Computed values

Compound & Space group & Functional & Remark & Fermi velocity averaged over the Fermi surface [10⁵ m/s] \\
\hline
S & Pm-3m, cubic & DFT (PBEsol) & doubtful & 15.05 \\
CdAu & P-6m2, hexagonal & PBEsol+SOC & doubtful & 11.60 \\